* amorphous 4:2:3 indium-gallium-zinc oxide, In atom (bonded to 6 O; 3.22 Å from the defect) at an O vacancy holding one H (charge +1; as H on metal; the missing O was bonded to 3 In; nearest metals In at 2.0 Å, In at 2.2 Å, In at 2.2 Å, Ga at 3.0 Å and Zn at 3.1 Å): HSE06 on r²SCAN geometries (remark: such values missed their lab check, which had only other elements; a learned potential made the glass) quadrupole coupling C_Q of ¹¹⁵In -284 MHz
* amorphous InGaZnO4 of low density (4.75 g/cm³), In atom (bonded to 6 O at 2.09 to 2.41 Å), defect-free, quenched sample 6: HSE06 on r²SCAN geometries (remark: such values missed their lab check, which had only other elements; a learned potential made the glass) quadrupole coupling C_Q of ¹¹⁵In 254 MHz
* amorphous In-Ga-Zn oxide (In:Ga:Zn = 3:1:2), In atom (bonded to 6 O; 2.77 Å from the defect) at interstitial H (charge -1; as a hydroxyl; nearest metals In at 2.7 Å, In at 2.8 Å, In at 2.8 Å, Ga at 2.9 Å and Zn at 3.3 Å): r2SCAN (remark: such values missed their lab check, which had only other elements; a learned potential made the glass; it may ionize in a larger cell; metals trap two of the electrons, and in HSE06 such forms are almost never as stable as charge +1) quadrupole coupling C_Q of ¹¹⁵In 159 MHz, field-gradient asymmetry η 0.32
* amorphous 10:1:1 indium-gallium-zinc oxide, In atom (bonded to 5 O; 2.34 Å from the defect) at an O vacancy (charge +2; the missing O was bonded to 3 In; nearest metals In at 2.3 Å, In at 2.3 Å, In at 2.5 Å, In at 3.1 Å and In at 3.2 Å): r2SCAN (remark: such values missed their lab check, which had only other elements; a learned potential made the glass) quadrupole coupling C_Q of ¹¹⁵In 124 MHz, field-gradient asymmetry η 0.89
* amorphous indium gallium oxide with an atomic In:Ga ratio of 3:1, In atom (bonded to 5 O at 2.06 to 2.19 Å), defect-free, quenched sample 2: r²SCAN with semicore states (remark: such values missed their lab check, which had only other elements; a learned potential made the glass) quadrupole coupling C_Q of ¹¹⁵In 212 MHz